Simulation summary

| Compound | System | Theory | Remark | Result |
|---|---|---|---|---|
| amorphous ternary oxide containing indium and zinc in a mole ratio of 1 to 1 | O atom (neighbours Zn at 2.05 Å (which has 4 O), In at 2.13 Å (5 O), In at 2.13 Å (5 O), In at 2.14 Å (6 O); 2.67 Å from the defect) at an O vacancy (charge 0; the missing O was bonded to 3 In and 1 Zn; nearest metals Zn at 1.9 Å, In at 2.1 Å, In at 2.2 Å, In at 2.7 Å and Zn at 3.3 Å) | r²SCAN | not checked against measurements; a learned potential made the glass; the structure isn't a minimum in HSE06; it may ionize in a larger cell; with the core hole its sign may differ | O 1s binding energy shift without final-state effects, relative to the O average in the defect-free film 0.31 eV; initial-state O 1s core-level binding energy shift relative to the same atom in the defect-free structure 0.38 eV |
| amorphous InGaZnO₄ (a-InGaZnO₄) | O atom (bonded to 1 In, 1 Ga and 1 Zn; 3.89 Å from the defect) at interstitial H (charge -1; as H on metal; nearest metals Zn at 1.6 Å, Zn at 1.8 Å, In at 2.7 Å, In at 2.7 Å and Zn at 3.2 Å) | r²SCAN | not checked against measurements; a learned potential made the glass; usually not the lowest form at this charge; includes a lasting rearrangement of the glass; without the cell's charged background, about 0.2 eV higher per unit of positive charge; with the core hole its sign may differ | O 1s binding energy shift without final-state effects, relative to the O average in the defect-free film -0.01 eV; initial-state O 1s core-level binding energy shift relative to the same atom in the defect-free structure -0.02 eV |
| amorphous ternary oxide containing indium and gallium in a mole ratio of 3 to 1 | O atom (bonded to 4 In; 3.06 Å from the defect) at interstitial H (charge -1; as H on metal; nearest metals In at 1.9 Å, In at 2.0 Å, Ga at 3.0 Å, In at 3.1 Å and In at 3.4 Å) | r²SCAN | not checked against measurements; a learned potential made the glass; usually not the lowest form at this charge; includes a lasting rearrangement of the glass; without the cell's charged background, about 0.2 eV higher per unit of positive charge; with the core hole its sign may differ | O 1s binding energy shift without final-state effects, relative to the O average in the defect-free film 0.06 eV; initial-state O 1s core-level binding energy shift relative to the same atom in the defect-free structure -0.13 eV |
| amorphous In-Ga-Zn oxide (In:Ga:Zn = 3:1:2) | O atom (bonded to 2 In and 1 Zn; to 2 In and 2 Zn without the defect; 3.29 Å from the defect) at an O vacancy (charge +2; the missing O was bonded to 2 In and 1 Ga; nearest metals Ga at 2.4 Å, In at 2.6 Å, Ga at 3.2 Å, In at 3.3 Å and Zn at 3.4 Å) | r²SCAN | not checked against measurements; a learned potential made the glass; without the cell's charged background, about 0.2 eV higher per unit of positive charge; with the core hole its sign may differ | O 1s binding energy shift without final-state effects, relative to the O average in the defect-free film -0.15 eV; initial-state O 1s core-level binding energy shift relative to the same atom in the defect-free structure -0.14 eV |
| amorphous indium gallium zinc oxide with an atomic ratio of In:Ga:Zn = 2:1:1 | O atom (bonded to 2 In and 1 Ga; 2.91 Å from the defect) at an O vacancy (charge 0; the missing O was bonded to 1 In, 1 Ga and 1 Zn; nearest metals Ga at 1.5 Å, In at 1.9 Å, Zn at 2.5 Å, Ga at 3.4 Å and Zn at 3.5 Å) | r²SCAN | not checked against measurements; a learned potential made the glass; with the core hole its sign may differ | O 1s binding energy shift without final-state effects, relative to the O average in the defect-free film -0.14 eV; initial-state O 1s core-level binding energy shift relative to the same atom in the defect-free structure -0.23 eV |
| amorphous indium gallium zinc oxide with an atomic ratio of In:Ga:Zn = 3:1:1 | O atom (bonded to 3 In; 3.16 Å from the defect) at an O vacancy holding one H (charge +1; as H on metal; the missing O was bonded to 2 In and 1 Ga; nearest metals Ga at 1.6 Å, In at 2.2 Å, In at 2.6 Å, In at 3.2 Å and In at 3.6 Å) | r²SCAN | not checked against measurements; a learned potential made the glass; without the cell's charged background, about 0.2 eV higher per unit of positive charge; with the core hole its sign may differ | O 1s binding energy shift without final-state effects, relative to the O average in the defect-free film 0.25 eV; initial-state O 1s core-level binding energy shift relative to the same atom in the defect-free structure 0.27 eV |
| amorphous In-Ga-Zn oxide (In:Ga:Zn = 4:2:3) | O atom (bonded to 2 In and 1 Ga; 4.00 Å from the defect) at an O vacancy (charge +2; the missing O was bonded to 2 In, 1 Ga and 1 Zn; nearest metals Zn at 2.0 Å, In at 2.3 Å, In at 2.4 Å, Ga at 2.5 Å and Ga at 2.7 Å) | r²SCAN | not checked against measurements; a learned potential made the glass; without the cell's charged background, about 0.2 eV higher per unit of positive charge; with the core hole its sign may differ | O 1s binding energy shift without final-state effects, relative to the O average in the defect-free film 0.21 eV; initial-state O 1s core-level binding energy shift relative to the same atom in the defect-free structure -0.01 eV |
| amorphous ternary oxide containing indium and zinc in a mole ratio of 1 to 3 | O atom (bonded to 1 In and 3 Zn; 2.73 Å from the defect) (the higher in shift of 2 such) at an O vacancy holding two H (charge 0; as two H on metals; the missing O was bonded to 2 In and 2 Zn; nearest metals Zn at 1.9 Å, Zn at 2.3 Å, In at 2.4 Å, In at 2.6 Å and Zn at 2.7 Å) | r²SCAN | not checked against measurements; a learned potential made the glass; includes a lasting rearrangement of the glass; with the core hole its sign may differ | O 1s binding energy shift without final-state effects, relative to the O average in the defect-free film 0.56 eV; initial-state O 1s core-level binding energy shift relative to the same atom in the defect-free structure -0.03 eV |
| amorphous indium gallium zinc oxide with an atomic ratio of In:Ga:Zn = 2:3:1 | O atom (neighbours Ga at 1.83 Å (which has 4 O), Zn at 1.93 Å (4 O), Zn at 2.02 Å (4 O), Zn at 2.19 Å (5 O)), defect-free, quenched sample 2 | r²SCAN | not checked against measurements; a learned potential made the glass | O 1s binding energy shift without final-state effects, relative to the O average in the defect-free film 0.57 eV |
| amorphous In2O3 | O atom (bonded to 3 In; 3.28 Å from the defect) at interstitial H (charge -1; as a hydroxyl; nearest metals In at 2.5 Å, In at 2.5 Å, In at 2.6 Å, In at 2.8 Å and In at 2.8 Å) | r²SCAN | not checked against measurements; a learned potential made the glass; it may ionize in a larger cell; metals trap two of the electrons, and in HSE06 such forms are almost never as stable as charge +1; includes a lasting rearrangement of the glass; without the cell's charged background, about 0.2 eV higher per unit of positive charge; with the core hole its sign may differ | O 1s binding energy shift without final-state effects, relative to the O average in the defect-free film -0.69 eV; initial-state O 1s core-level binding energy shift relative to the same atom in the defect-free structure 0.03 eV |
| amorphous In-Ga-Zn oxide (In:Ga:Zn = 5:1:3) | O atom (bonded to 2 In and 2 Zn; 3.60 Å from the defect) at interstitial H (charge -1; as H on metal; nearest metals Zn at 1.7 Å, Zn at 1.8 Å, Zn at 1.9 Å, In at 3.3 Å and In at 3.3 Å) | r²SCAN | not checked against measurements; a learned potential made the glass; usually not the lowest form at this charge; without the cell's charged background, about 0.2 eV higher per unit of positive charge; with the core hole its sign may differ | O 1s binding energy shift without final-state effects, relative to the O average in the defect-free film 0.24 eV; initial-state O 1s core-level binding energy shift relative to the same atom in the defect-free structure 0.06 eV |
| amorphous indium gallium zinc oxide with an atomic ratio of In:Ga:Zn = 1:3:2 | O atom (bonded to 3 In and 1 Zn; 3.88 Å from the defect) at interstitial H (charge -1; as H on metal; nearest metals In at 1.8 Å, Zn at 2.2 Å, Zn at 2.9 Å, Zn at 2.9 Å and Ga at 3.1 Å) | r²SCAN | not checked against measurements; a learned potential made the glass; usually not the lowest form at this charge; includes a lasting rearrangement of the glass; without the cell's charged background, about 0.2 eV higher per unit of positive charge; with the core hole its sign may differ | O 1s binding energy shift without final-state effects, relative to the O average in the defect-free film 0.02 eV; initial-state O 1s core-level binding energy shift relative to the same atom in the defect-free structure 0.12 eV |
| amorphous indium gallium zinc oxide with an atomic ratio of In:Ga:Zn = 2:2:1 | O atom (bonded to 3 In; 2.58 Å from the defect) at interstitial H (charge -1; as H on metal; nearest metals Zn at 1.9 Å, In at 1.9 Å, In at 2.1 Å, In at 3.2 Å and In at 3.3 Å) | r²SCAN | not checked against measurements; a learned potential made the glass; usually not the lowest form at this charge; without the cell's charged background, about 0.2 eV higher per unit of positive charge; with the core hole its sign may differ | O 1s binding energy shift without final-state effects, relative to the O average in the defect-free film -0.76 eV; initial-state O 1s core-level binding energy shift relative to the same atom in the defect-free structure -0.13 eV |
| amorphous ternary oxide containing indium and gallium in a mole ratio of 1 to 1 | O atom (neighbours In at 2.18 Å (which has 6 O), In at 2.21 Å (6 O), In at 2.28 Å (7 O), In at 2.30 Å (6 O)), defect-free, quenched sample 4 | r²SCAN | not checked against measurements; a learned potential made the glass | O 1s binding energy shift without final-state effects, relative to the O average in the defect-free film 0.17 eV |
| amorphous In-Zn oxide (In:Zn = 1:5) | O atom (neighbours Zn at 1.86 Å (which has 3 O), Zn at 1.89 Å (3 O), Zn at 1.94 Å (5 O); 2.99 Å from the defect) at interstitial H (charge -1; as H on metal; nearest metals Zn at 1.6 Å, Zn at 1.9 Å, Zn at 2.4 Å, Zn at 2.4 Å and Zn at 2.9 Å) | r²SCAN | not checked against measurements; a learned potential made the glass; usually not the lowest form at this charge; without the cell's charged background, about 0.2 eV higher per unit of positive charge; with the core hole its sign may differ | O 1s binding energy shift without final-state effects, relative to the O average in the defect-free film -0.46 eV; initial-state O 1s core-level binding energy shift relative to the same atom in the defect-free structure -0.56 eV |
| amorphous indium gallium zinc oxide with an atomic ratio of In:Ga:Zn = 1:3:6 | O atom (bonded to 1 In and 2 Zn; 2.55 Å from the defect) at an O vacancy holding one H (charge -1; as H on metal; the missing O was bonded to 1 In, 2 Ga and 1 Zn; nearest metals Ga at 1.7 Å, Ga at 1.7 Å, Zn at 1.9 Å, In at 2.6 Å and Ga at 3.2 Å) | r²SCAN | not checked against measurements; a learned potential made the glass; metals trap two of the electrons, and in HSE06 such forms are almost never as stable as charge +1; without the cell's charged background, about 0.2 eV higher per unit of positive charge; with the core hole its sign may differ | O 1s binding energy shift without final-state effects, relative to the O average in the defect-free film -0.83 eV; initial-state O 1s core-level binding energy shift relative to the same atom in the defect-free structure -0.39 eV |